DFT results

Zr6CN [P-31c], dilute Cu solute by r2SCAN meta-GGA → heat of solution of Cu 0.66 eV, heat of solution of Cu at saturation 1.26 eV, change of volume by one atom of Cu 10.2 Å³, excess of the heat at saturation over that from the element 0.59 eV
monoclinic YZr5N4 [C2/m], dilute Cu dopant by r2SCAN meta-GGA → heat of solution of Cu 1.97 eV, heat of solution of Cu at saturation 2.37 eV, change of volume by one atom of Cu 11.6 Å³, excess of the heat at saturation over that from the element 0.41 eV
monoclinic Hf5ZrN6 [C2/m], dilute Cu dopant by r2SCAN meta-GGA → heat of solution of Cu 1.16 eV, heat of solution of Cu at saturation 1.16 eV, change of volume by one atom of Cu -1.7 Å³, excess of the heat at saturation over that from the element 0.00 eV
tetragonal CoIr4 [I4/m], dilute Cu dopant by r2SCAN meta-GGA → heat of solution of Cu 0.27 eV, heat of solution of Cu at saturation 0.27 eV, change of volume by one atom of Cu 0.7 Å³, excess of the heat at saturation over that from the element 0.00 eV
cubic Co7NiSi16 [Fm-3m], dilute Cu dopant by r2SCAN meta-GGA → heat of solution of Cu -0.10 eV, heat of solution of Cu at saturation 0.00 eV, change of volume by one atom of Cu 2.5 Å³
Nb5Pt [Cmmm], dilute Cu solute by r2SCAN meta-GGA → heat of solution of Cu 0.04 eV, heat of solution of Cu at saturation 0.07 eV, change of volume by one atom of Cu -2.4 Å³, excess of the heat at saturation over that from the element 0.02 eV
MgNb2B6 [P6/mmm], dilute Cu solute by r2SCAN meta-GGA → heat of solution of Cu 1.34 eV, heat of solution of Cu at saturation 1.34 eV, change of volume by one atom of Cu -0.7 Å³, excess of the heat at saturation over that from the element 0.00 eV
Ta5Nb2W5 [C2/m], dilute Cu solute by r2SCAN meta-GGA → heat of solution of Cu 1.06 eV, heat of solution of Cu at saturation 1.09 eV, change of volume by one atom of Cu -3.0 Å³, excess of the heat at saturation over that from the element 0.03 eV
monoclinic HfTiC [C2/m], dilute Cu dopant by r2SCAN meta-GGA → heat of solution of Cu 2.28 eV, heat of solution of Cu at saturation 2.66 eV, change of volume by one atom of Cu 9.1 Å³, excess of the heat at saturation over that from the element 0.39 eV
tetragonal Ta4Ir [I4/m], dilute Cu dopant by r2SCAN meta-GGA → heat of solution of Cu -0.01 eV, heat of solution of Cu at saturation -0.01 eV, change of volume by one atom of Cu -0.3 Å³, excess of the heat at saturation over that from the element 0.00 eV
orthorhombic TaW [Cmmm], dilute Cu dopant by r2SCAN meta-GGA → heat of solution of Cu 1.35 eV, heat of solution of Cu at saturation 1.35 eV, change of volume by one atom of Cu -2.5 Å³, excess of the heat at saturation over that from the element 0.00 eV
monoclinic Ru5Rh [Cm], dilute Cu dopant by r2SCAN meta-GGA → heat of solution of Cu 0.71 eV, heat of solution of Cu at saturation 0.71 eV, change of volume by one atom of Cu -1.1 Å³, excess of the heat at saturation over that from the element 0.00 eV